Simulation summary

CaSbO3 [R3] was studied in r2SCAN, where its mh (∥ ab) equals 10 m_e and its hole effective mass along the c axis equals 4.3 m_e.

AuSbS2 [P-1] was studied in r2SCAN+rVV10, where its effective mass of holes at 23° to the ab-plane normal equals 0.32 m_e, its effective hole mass 9° away from the [110] direction equals 1.9 m_e and its effective hole mass 18° away from the [1−1−1] direction equals 3.7 m_e.

Within r2SCAN+rVV10, K2TlBr3 [Immm] is found to have a mh* (∥ b) of 0.33 m_e and a mh* along a of 12 m_e.

Within r2SCAN+rVV10, CsRb5Br6 [C2/m] is found to have a mh* (∥ b) of 3.5 m_e, an effective hole mass 10° away from the [101] direction of 3.5 m_e and an effective hole mass 10° away from the [10−1] direction of 3.9 m_e.

Na3I2Cl [Immm] was studied in r2SCAN+rVV10, where its mh* along a equals 0.43 m_e, its mh* (∥ b) equals 2.9 m_e and its hole effective mass along the c axis equals 20 m_e.

SmPaGe2O8 [I-4m2] was studied in r2SCAN, where its mh (∥ ab) equals 1.0 m_e and its hole effective mass along the c axis equals 11 m_e.

CdSbO2F [P21/m] was studied in r2SCAN+rVV10, where its effective hole mass 4° away from the [101] direction equals 0.71 m_e, its mh* (∥ b) equals 1.0 m_e and its effective hole mass 16° away from the [10−1] direction equals 1.4 m_e.

La3YV4O16 [C222] was studied in r2SCAN, where its mh* (∥ b) equals 2.8 m_e, its hole effective mass along the c axis equals 3.2 m_e and its mh* along a equals 4.7 m_e.

Within r2SCAN+rVV10, BaLaAuTe2Se [Cmcm] is found to have a mh* along a of 0.27 m_e, a mh* (∥ b) of 0.59 m_e and a hole effective mass along the c axis of 1.5 m_e.

Within r2SCAN, jeppeite (K2Ti6O13) is found to have a mh* (∥ b) of 3.5 m_e and a hole effective mass at 11° from the normal to the bc plane of 32 m_e.

Within r2SCAN+rVV10, KGa3Br8 [C2/m] is found to have a mh* (∥ b) of 2.7 m_e, an effective hole mass 13° away from the [101] direction of 3.1 m_e and an effective hole mass 14° away from the [10−1] direction of 13 m_e.

ordered ZrI1.5Cl1.5 [P-62m] was studied in r2SCAN+rVV10, where its mh (∥ ab) equals 33 m_e and its hole effective mass along the c axis equals 0.10 m_e.

Within r2SCAN+rVV10, Bi4GeS7 [P-3m1] is found to have a mh (∥ ab) of 0.92 m_e and a hole effective mass along the c axis of 1.1 m_e.

RbPbInCl4 [I4mm] was studied in r2SCAN+rVV10, where its mh (∥ ab) equals 0.26 m_e.

Within r2SCAN, MgZn2CrN4 [Pmn21] is found to have a mh* (∥ b) of 0.92 m_e, a mh* along a of 1.2 m_e and a hole effective mass along the c axis of 2.1 m_e.

KNa2PrCl6 [R3] was studied in r2SCAN+rVV10, where its mh (∥ ab) equals 15 m_e and its hole effective mass along the c axis equals 27 m_e.